CdMg3O4 (P-4m2), Cu substituting for Mg (site 2 of 2), 1 in 12
functional: LDA
remark: doubtful: the run may have ended in a false, metastable or unconverged electronic or spin state
net spin moment of the cell: 0.000 μB
largest spin moment on one atom: 0.000 μB

Zn₂CdO₃ (P6₃mc), neutral zinc-site vacancy (site 2 of 2), 36 atoms/cell
functional: PBEsol
remark: doubtful: the moment doesn't fit the electron count, so bands are partly filled on this k-mesh
net spin moment of the cell: 0.882 μB
largest spin moment on one atom: 0.221 μB

rhombohedral NaAsF₆, molybdenum at the arsenic position, site fraction 1/4
functional: PBEsol
net spin moment of the cell: 1 μB
largest spin moment on one atom: 0.812 μB

Mg₂SiO₄ (Fd-3m), neutral magnesium-site vacancy, 56 atoms/cell
functional: PBE
net spin moment of the cell: 2 μB
largest spin moment on one atom: 0.174 μB

m-HfO₂, nitrogen at the oxygen position (4-fold site), 12.5% N doping
functional: PBEsol
net spin moment of the cell: 1 μB
largest spin moment on one atom: 0.240 μB

Cs4LiFeBr8 (P4/mmm), neutral Cs vacancy, 28-atom cell
functional: PBE0
remark: doubtful
net spin moment of the cell: 7 μB

Na₃AsSe₃ (P2₁3), iodine at the selenium position, site fraction 1/12
functional: mBJ
net spin moment of the cell: 1 μB
largest spin moment on one atom: 0.381 μB

Li6F5Cl (P2/m), O substituting for F (site 2 of 3), 1 in 10
functional: LDA
remark: doubtful: it relaxed to a cell whose proportions differ from the given one's by over 8%
net spin moment of the cell: 0.948 μB
largest spin moment on one atom: 0.626 μB

CdI2-type MgI₂, neutral antisite magnesium on the iodine sublattice, 27 atoms/cell
functional: PBE+D3(BJ)
remark: doubtful
net spin moment of the cell: 0.499 μB
largest spin moment on one atom: 0.017 μB

Bi₂LuO₄Cl (P4/mmm), neutral chlorine-site vacancy, 32 atoms/cell
functional: PBE
remark: doubtful
net spin moment of the cell: 0.109 μB
largest spin moment on one atom: 0.002 μB

GaNi₆Si (P4/mmm), platinum at the nickel position (next to 8 Ni and 4 Si), 16.7% Pt doping
functional: r²SCAN
net spin moment of the cell: 1.311 μB
largest spin moment on one atom: 0.335 μB

pyrite-type CdS₂ (Pa-3), antimony at the sulfur position, site fraction 1/16
functional: SCAN
remark: doubtful
net spin moment of the cell: 0.407 μB
largest spin moment on one atom: 0.085 μB

TiZrSrBaO₆ (F-43m), gallium at the zirconium position, site fraction 1/4
functional: PBE
remark: doubtful
net spin moment of the cell: 0.004 μB
largest spin moment on one atom: 0.000 μB

ordered Cs₀.₂₅Rb₀.₇₅H (Pm-3m), barium at the cesium position, site fraction 1/4
functional: PBE+D3(BJ)
remark: doubtful
net spin moment of the cell: 0.007 μB
largest spin moment on one atom: 0.001 μB

ordered HfS₀.₄Se₁.₆ (P3m1), antimony at the selenium position (site 2 of 8), 12.5% Sb doping
functional: PBEsol0
remark: doubtful
net spin moment of the cell: 0.000 μB
largest spin moment on one atom: 0.000 μB

MnCs₂Te₂ (C2/c), iron at the manganese position, site fraction 1/6
functional: r²SCAN
net spin moment of the cell: 1 μB
largest spin moment on one atom: 4.350 μB

Sn₂RbAsBr₂ (P-6m2), sulfur at the bromine position, site fraction 1/8
functional: PBEsol
remark: doubtful: the moment doesn't fit the electron count, so bands are partly filled on this k-mesh
net spin moment of the cell: 0.649 μB
largest spin moment on one atom: 0.046 μB

Al4PAs3 (R3m), Se substituting for P, 1 in 4
functional: r2SCAN0
remark: doubtful
net spin moment of the cell: 0.000 μB
largest spin moment on one atom: 0.000 μB

MnSbS₃ (R-3), neutral sulfur-site vacancy, 30 atoms/cell
functional: PBEsol
net spin moment of the cell: 0.000 μB
largest spin moment on one atom: 3.499 μB

ZnSiO₃ (Ibam), indium at the silicon position, 25% In doping
functional: WC
net spin moment of the cell: 1 μB
largest spin moment on one atom: 0.151 μB

ZnO (I4/mmm), nitrogen at the oxygen position, (001)-oriented, in-plane biaxial strain of -0.8%, 1 of 16 sites doped
functional: PBEsol
remark: doubtful: the moment doesn't fit the electron count, so bands are partly filled on this k-mesh
net spin moment of the cell: 0.708 μB
largest spin moment on one atom: 0.089 μB

AlGaIn₂O₆ (P-6m2), phosphorus at the oxygen position (next to 3 Al), site fraction 1/18
functional: PBE
net spin moment of the cell: 0.961 μB
largest spin moment on one atom: 0.281 μB

SnZrC₂ (P3m1), neutral zirconium-site vacancy (site 3 of 4), 48 atoms/cell
functional: PBE
remark: doubtful
net spin moment of the cell: 0.187 μB
largest spin moment on one atom: 0.033 μB

Al₂InScO₆ (R3), neutral scandium-site vacancy, 40 atoms/cell
functional: PBEsol
net spin moment of the cell: 3 μB
largest spin moment on one atom: 0.389 μB

HgCdSeTe (P3m1), neutral antisite mercury on the selenium sublattice, 36 atoms/cell
functional: PBEsol
remark: doubtful
net spin moment of the cell: 0.246 μB
largest spin moment on one atom: 0.021 μB

AlLaSrO₄ (I4mm), bromine at the oxygen position (site 2 of 3), site fraction 1/20
functional: PBEsol
remark: doubtful
net spin moment of the cell: 0.105 μB
largest spin moment on one atom: 0.006 μB

ordered Mg₀.₅Zn₀.₅O (Pmn2₁), manganese at the zinc position, site fraction 1/8
functional: PBEsol
net spin moment of the cell: 5.001 μB
largest spin moment on one atom: 4.304 μB

GaSe, lead at the gallium position in a sheet, biaxial ε∥ = +2%, doping level 1 in 18
functional: HSE06
remark: doubtful
net spin moment of the cell: 1 μB

VTi₂HfO₈ (Pm), tantalum at the titanium position (site 2 of 2), site fraction 1/4
functional: BLYP
remark: doubtful: the moment doesn't fit the electron count, so bands are partly filled on this k-mesh
net spin moment of the cell: 2.778 μB
largest spin moment on one atom: 1.150 μB

ZnSr₂N₂ (I4/mmm), scandium at the strontium position, site fraction 1/10
functional: PBE
net spin moment of the cell: 0.911 μB
largest spin moment on one atom: 0.077 μB

ThOSe (P4/nmm), arsenic at the selenium position, site fraction 1/8
functional: PBEsol
remark: doubtful
net spin moment of the cell: 0.106 μB
largest spin moment on one atom: 0.033 μB

thortveitite-type In₂Si₂O₇, neutral silicon-site vacancy, 33 atoms/cell
functional: PBE
net spin moment of the cell: 4 μB
largest spin moment on one atom: 0.815 μB